Task: estimate the hybrid DFT (HSE06) result for Pd incorporated on the Al sublattice in ordered Ga$_{0.5}$Al$_{0.5}$Sb [#115] (ordered alloy) (remark: this charge state isn't settled).
Answer: nearest-neighbour Pd–Sb distance, charge state +1 2.56 Å and Pd off-site displacement, q = +1 0.18 Å

Q: What does DFT (r2SCAN) give for interstitial silver atom at the Frank partial dislocation bounding an extrinsic stacking fault in silicon [#227] (Burgers vector 1/3⟨111⟩, line along ⟨110⟩, fault plane (111), core structure: 5/7 ring, with every atom fourfold, one defect per 15.4 Å of line)?
A: The nearest-neighbor distance of Ag in bulk, q = +1 is 2.50 Å and the Löwdin charge of Ag in the bulk, charge state +1 is 0.88 e.

Task: estimate the TASK result for N on O's site near the interface of amorphous Al2O3 on amorphous In3GaZn2O8 (5.3 Å into the amorphous Al2O3 from interface 1, at a site bonded to 4 Al) (remark: one site in one model; the same calculation in HSE06 missed its lab check).
Answer: effective electron correlation energy, U_eff, of the defect in charge state 0 0.99 eV

Task: estimate the hybrid DFT (HSE06) result for Fe incorporated on the Mg sublattice in periclase (magnesia) (charge +2, spin 2, about D4h symmetry, nucleus: Mg with 6 O at 2.05 to 2.16 Å, 3.01 Å from the atom with the most spin, mean of 8 alike) (remark: the isotropic part lacks core polarization).
Answer: magnesium-25 hyperfine interaction along the principal axis of weakest coupling 0.00 MHz, intermediate-magnitude principal value of the ²⁵Mg hyperfine tensor 0.02 MHz and largest-magnitude principal value of the ²⁵Mg hyperfine tensor -0.53 MHz

Q: What does PBEsol ΔSCF on r2SCAN geometries give for Cu on Si's site in Si2N2O [Cmc21] (charge -3, atom: O with 1 Si at 1.55 Å and 1 Cu at 2.03 Å, 2.0 Å from the defect) (remark: such values missed their lab check)?
A: The O 1s core-level binding energy shift from the defect-free crystal is -4.70 eV.

Q: What does DFT (PBEsol) give for the band of the bend of OH bonded to Si (mixed with the Si-O stretch of OH bonded to Si; motion of the slab's own bonds; 2 modes per cell) at the reacting site before the step O-H* + MoCl5 → O-MoCl4* + HCl on α-cristobalite SiO2(101) with 4.9 single silanols per nm² (1.6 nm² cell) (remark: such values missed their lab check in r2SCAN+rVV10)?
A: The intensity-weighted ⟨ν̃_harm⟩ is 992 cm-1.

Task: estimate the result of a mean-field microkinetic model on optB88-vdW//rev-vdW-DF2 (worse than guessing on published processes) for thermal ALD of Ru on Ru(0001) from RuH2(PF3)4, then NH3, then H2 (doses: 10 Pa for 2 s then 100 Pa for 10 s then 100 Pa for 10 s, with 5 s purges) (remark: this model missed its lab check; no growth of Ru; that may be false, as this functional puts deposition too far uphill).
Answer: net Ru GPC at 300 °C 0.14 atoms/nm²

Task: estimate the r2SCAN on HSE06 geometries result for S incorporated on the N sublattice neighboring Li incorporated on the Al sublattice in wurtzite aluminum nitride (S = 3/2 center, net charge +2, symmetry ~C3v) (remark: the ground state is unsure).
Answer: N↑ − N↓ summed over all Al atoms 0.04 electrons, N↑ − N↓ summed over all Li atoms 0.09 electrons, N↑ − N↓ summed over all N atoms 2.69 electrons and N↑ − N↓ summed over all S atoms 0.18 electrons

Task: estimate the rev-vdW-DF2 result for gaseous W(C9H14N2)(CO)5 (C9H14N2 has SMILES C=CCN1[C-]=[N+](CC=C)CC1) (from the crystal with space group P21/c, 4 formula units per primitive cell).
Answer: dipole moment μ 8.68 D, lowest vibrational frequency in the harmonic approximation 20 cm-1 and average W–C bond length 2.075 Å

Q: What does RPBE//rev-vdW-DF2 give for AlH(CH3)2 adsorbed on Al-terminated Al3Ta(110) precovered with 5.7 I per nm² (1.4 nm² cell) (remark: the same calculation in rev-vdW-DF2 missed its lab check on clean surfaces; an adsorbed state may be short-lived; it binds differently on the clean surface)?
A: The ΔΔE_ads vs. clean surface (positive = weaker binding) is 0.57 eV.

Q: What does transition-state theory on RPBE with PBEsol's prefactor give for Co/Ni(2 ML)/Cu(100) (single adatom, pseudomorphic film) (remark: not checked against measurements; the added element's arrangement is assumed)?
A: The jump rate per path along the easiest diffusion direction at 25 °C is 1.1 s⁻¹, the jump rate per path along the easiest diffusion direction at 100 °C is 350 s⁻¹, the jump rate per path along the easiest diffusion direction at 250 °C is 260000 s⁻¹ and the jump rate per path along the easiest diffusion direction at 400 °C is 1e+07 s⁻¹.

Task: estimate the HISS result for an O dangling bond (back-bonded to two Hf atoms) with added H near the amorphous HfO$_{2}$/monolayer WS$_{2}$ interface (1.2 Å into the a-HfO$_{2}$ from interface 2) (remark: one site in one model; shallow levels aren't counted; a lower structure may be missing).
Answer: charge state stable throughout the bandgap of single-layer WS$_{2}$ 0.00 e

Q: What does HSE06 on r2SCAN geometries give for InAs:N (F-43m, N_N = 5.6×10²⁰ cm⁻³, 3.12% of As sites) (periodic impurity array (q = 0), undoped r2SCAN+rVV10 latt. params., w/o SOC) (remark: not checked against measurements)?
A: The VBM shift upon doping, with host-core alignment is -0.029 eV, the Bloch character retained by the valence band edge is 96 %, the N contribution to the valence band maximum is 1.3 %, the energy shift of the bottom of the conduction band on doping, with the cores of the host atoms lined up is -0.304 eV, the spectral weight retained by the conduction band edge is 86 % and the CBM weight on N is 2.8 %.

Q: What does RPBE on r2SCAN+rVV10 geometries give for tetragonal (P4mm) PbTiO$_{3}$(001) sandwiched between RuO$_{2}$-terminated SrRuO$_{3}$(001) electrodes under short-circuit conditions (17 cation planes, terminated by PbO, cubic perovskite SrRuO$_{3}$ electrode lattice-matched to the film by strain, abrupt single-domain supercell, the film's outermost cations at the top interface exchanged entirely for Ca, polarized away from that Ca-substituted interface) (remark: the same calculation in HSE06 missed its lab check; sensitive to spin; a band edge is near the Fermi level in r2SCAN+rVV10, so carriers may spill into the film)?
A: The electron barrier height for polarization directed away from the interface is 1.25 eV, the Φ$_{n}$ (P pointing toward the interface) is -0.03 eV, the hole injection barrier at the electrode from which the polarization points away is 0.46 eV and the φ$_{Bp}$ at the interface where P points from the film into the electrode is 1.74 eV.

Q: What does DFT (PBEsol) give for diffusion of the interstitial C along the coincidence interface of Al3Sc(111) with Si-terminated 3C-SiC(111) (domain-matched at 4:13 surface unit cells, 13.9° twist, SiC carrying strains of 4.1% and 4.1%) (remark: the same calculation in r2SCAN missed its lab check; an idealized interface)?
A: The migration energy along [10$\bar{1}$] is 1.70 eV, the migration energy along [$\bar{1}$2$\bar{1}$] is 1.70 eV, the lowest-direction migration energy relative to bulk is -0.21 eV and the migration barrier in the easiest direction minus the bulk's, plus the segregation energy is -0.69 eV.

Q: What does HSE06 on r2SCAN geometries give for a Ga atom (bonded to 4 O; 3.78 Å from the defect) at an O vacancy with one H 2.9 Å away (charge -1; as H on metal; the missing O was bonded to 1 Ga and 2 Zn; the metals nearest to the vacant site are Ga at 1.5 Å, Zn at 1.7 Å, Zn at 1.8 Å, Zn at 2.7 Å and Ga at 3.3 Å) in amorphous multicomponent oxide with In, Ga and Zn cations in a mole ratio of 1:3:6 (remark: such values missed their lab check; a learned potential made the glass; metals trap two of the electrons, and in HSE06 such forms are almost never as stable as charge +1)?
A: The ⁷¹Ga quadrupole coupling C_Q (eQV_zz/h) is -8.1 MHz.

Q: What does hybrid DFT (HSE06) give for Zr incorporated on the Al sublattice neighboring Hf incorporated on the Al sublattice in alpha-aluminium oxide [#167] (ground-state configuration in each charge state) (remark: not checked against measurements)?
A: The minimum principal component of the elastic dipole tensor for q = 0 (positive = expansive) is 26.3 eV, the P$_{2}$ (q = 0), elastic dipole tensor eigenvalue with P$_{1}$ ≤ P$_{2}$ ≤ P$_{3}$ (positive for expansion) is 41.7 eV and the maximum eigenvalue of the elastic dipole tensor P$_{ij}$ for q = 0 (positive = expansive) is 41.7 eV.

Task: estimate the DFT (r2SCAN) result for a Zn atom (bonded to 3 O and 1 H; to 4 O without the defect; 1.68 Å from the defect) at interstitial H (charge -1; as H on metal; nearest metals Zn at 1.6 Å, Zn at 1.7 Å, Zn at 2.7 Å, In at 2.9 Å and Zn at 3.2 Å) in amorphous InZnO_x (In/Zn = 1/3) (remark: such values missed their lab check; a learned potential made the glass; usually not the lowest form at this charge; includes a lasting rearrangement of the glass).
Answer: ⁶⁷Zn quadrupole coupling constant (C_Q) 50.5 MHz and quadrupolar asymmetry 0.03

Q: What does binary-encounter-Bethe (BEB) theory on G0W0 levels//ωB97X-D3(BJ) give for gaseous In(O2CH)2 (name: bis(formato)indium) (remark: this method missed its lab check)?
A: The peak total electron-impact ionisation cross-section is 14.3 Å².

Task: estimate the r2SCAN+rVV10 result for the etch step *GaCl2 + Cl2(g) → *GaCl2-Cl + Cl (on 1 As), where Cl is shared with Ga (Cl2 splitting its Cl-Cl bond; once the site has reacted with 2 Cl2) on uncovered GaAs (110) crystal face (supercell cross-section 1.35 nm²) (remark: charges from the smooth valence density).
Answer: sum of the Bader charges of the atoms from the gas phase (products adsorbed) -1.04 e

Task: estimate the rev-vdW-DF2 result for the band of the Mo-O stretch of O bonded to Hf and Mo (one mode per cell) at the reacting site after the step O-H* + MoO2Cl2 → O-MoO2Cl* + HCl on hydroxylated monoclinic HfO$_{2}$(001) (bridging OH density 7.6 nm⁻²) (supercell cross-section 1.1 nm²) (remark: the product may have lower forms).
Answer: average bond length for the stretching mode 1.761 Å

Q: What does HSE06-D3(BJ) on r2SCAN+rVV10 geometries give for a bilayer of SnSSe (S-Sn-Se from the bottom) on ZrSe$_{2}$ in AbC CaB stacking (stacking order: bottom → top, anions: uppercase, in-plane lattices: strained to match) (remark: not checked against measurements)?
A: The change in electrostatic potential from the bottom vacuum to the top vacuum is 402.1 mV.

Q: What does r2SCAN ΔSCF on HSE06 geometries give for an O atom (bonded to 2 Si at 1.56 to 1.71 Å with an angle of 144°; 2.3 Å from the defect's centre; 4.7 Å into the amorphous SiO2 from the interface at the N face (000-1) of GaN) at an O vacancy (charge +2; 4.1 Å into the amorphous SiO2 from the interface at the N face (000-1) of GaN) in a stack of SiO2 on the polar faces of GaN (remark: atoms' shifts narrowly missed their lab check; one small model of the interface; a final state kept from drawing electrons into an empty level)?
A: The ΔBE (O 1s, same atom, with defect minus without) is 2.96 eV.

Q: What does r2SCAN+rVV10 give for free-standing TiO$_{2}$(100) (α-PbO$_{2}$-type parent phase, Pbcn, No. 60, thickness of 6 cation layers) (indices for (a, b, c) = (4.5, 5.5, 4.9) Å, 3 H$_{2}$O(ads) per 27 Å² on each side) (remark: not checked against measurements; these methods wrongly put other TiO2 phases below rutile)?
A: The energy relative to bulk rutile (P42/mnm) and isolated H$_{2}$O at 0 K is -140.4 meV per cation and the relative energy of the corresponding bulk phase (bulk rutile, P42/mnm, taken as zero) is -26.6 meV per cation.

Q: What does DFT (LDA) give for Zn-Hf co-doped wurtzite AlN with 16.7% Zn and 16.7% Hf on the cation sites ((0001) film with ε$_{xx}$ = ε$_{yy}$ = -3% in the film plane, one Al$_{32}$Zn$_{8}$Hf$_{8}$N$_{48}$ SQS supercell, all dipoles reversed together via the layered hexagonal structure) (remark: not checked against measurements)?
A: The polarization switching barrier is 503.8 meV per formula unit, the energy of the switched state relative to the initial state, with the dopant sites unchanged is -7.8 meV per formula unit and the P$_{sp}$ (half the switching charge along c) is 139.2 μC cm⁻².

Q: What does HISS + one-dimensional multiphonon theory with HSE06 coupling give for Co on In's site in bixbyite In2O3 [Ia-3] (on the In site with 6 O neighbours at a mean 2.18 Å, net spin 4 μB at charge 0 and 3 μB at charge -1) (remark: the carrier changes its orbital on the way; a real capture probably passes through an excited state; other routes probably dominate; such values missed their lab check badly, and real capture can be far faster)?
A: The direct nonradiative multiphonon electron capture cross section at T = 300 K, initial charge state 0 is 3.7e-20 cm².

Q: What does rev-vdW-DF2 give for the step Ta(CH$_{3}$)$_{3}$Cl$_{2}$* + H* → Ta(CH$_{3}$)$_{2}$Cl$_{2}$* + CH$_{4}$* on Si-terminated TaSi$_{2}$(10$\bar{1}$2) at a pre-existing H coverage of 13.8 per nm² (cell cross-section 1.53 nm^2) (remark: the surface itself rearranges; the layer rearranges into a higher form than its reference, and a lower one may exist)?
A: The TS Ta···C distance (bond cleavage) is 2.36 Å, the transition-state C–H distance for the bond being formed is 1.49 Å, the TS imaginary mode frequency with a frozen slab (absolute value) is 859 cm-1, the net QTAIM charge on the adsorbate in the transition state is -0.14 e and the zero-point vibrational energy correction to the forward reaction barrier is -0.01 eV.

Task: estimate the ωB97X-D3(BJ) result for the gas-phase ligand-exchange reaction Al(C$_{2}$H$_{5}$)Cl$_{2}$ + Zn(C$_{2}$H$_{5}$)$_{2}$ → Al(C$_{2}$H$_{5}$)$_{2}$Cl + Zn(C$_{2}$H$_{5}$)Cl.
Answer: reaction entropy change ΔS at 298 K and a pressure of 1 bar -10.6 J/(mol K) and ΔZPE of reaction 0.3 kJ/mol

Q: What does r2SCAN with a full core hole give for an O atom (neighbours Ga at 1.91 Å (which has 5 O), In at 2.07 Å (5 O), In at 2.17 Å (5 O); 2.17 Å from the defect) at an O vacancy (charge 0; the missing O was bonded to 3 In and 1 Ga; nearest metals In at 1.8 Å, In at 2.0 Å, Ga at 2.1 Å, In at 2.7 Å and Ga at 3.7 Å) in amorphous InGaO_x (In/Ga = 3/1) (spectral broadening 1 eV, measured ZnO peak used as the energy calibration standard) (remark: such values missed their lab check; a learned potential made the glass; it may ionize in a larger cell)?
A: The O K-edge onset energy (σ = 0.25 Mb) is 530.92 eV, the O K-edge XAS centroid (528–548 eV) is 538.15 eV, the E$_{peak}$ (O K-edge XAS, peak 1 of 4) is 533.2 eV, the O K-edge NEXAFS peak energy (2nd peak out of 4) is 536.4 eV, the oxygen K-edge NEXAFS peak position (3rd peak out of 4) is 538.9 eV and the photon energy of the 4th of 4 absorption maxima at the oxygen K edge is 546.3 eV.

Q: What does DD-RSH-CAM give for interstitial P in InAl3As4 [P-43m] (an ordered alloy) (remark: a lower state may be missing; this method missed its lab check)?
A: The most positive thermodynamically stable charge state is 1 e and the minimum stable charge state is -1 e.

Q: What does r2SCAN+rVV10 in VASP give for MoCl5 adsorbed on bare θ-TaN(0001), ending in Ta (coverage 1.12 per nm², reacted: split into MoCl2 (on Ta) and 3 × Cl (on Ta), 3 Mo-Cl bonds opened) (remark: this method missed its lab check; may be in another magnetic state; the surface is metastable, as it has a lower form)?
A: The energy change on reactive adsorption of the gas-phase molecule (negative if exothermic) is -10.71 eV.

Task: estimate the DFT (r2SCAN) result for a Zn atom (bonded to 4 O; 2.47 Å from the defect) (the higher in shift of 2 such) at interstitial H (charge -1; as a hydroxyl; nearest metals Zn at 2.4 Å, Zn at 2.5 Å, Zn at 2.5 Å, Zn at 2.6 Å and In at 3.0 Å) in amorphous InZnO_x (In/Zn = 2/1) (remark: not checked against measurements; a learned potential made the glass; it may ionize in a larger cell; metals trap two of the electrons, and in HSE06 such forms are almost never as stable as charge +1; without the cell's charged background, about 0.2 eV higher per unit of positive charge; with the core hole its sign may differ).
Answer: initial-state contribution to the Zn 1s binding energy shift from the average over Zn atoms in the defect-free film 0.44 eV and initial-state zinc 1s core-electron binding energy minus that of the same atom without the defect 0.21 eV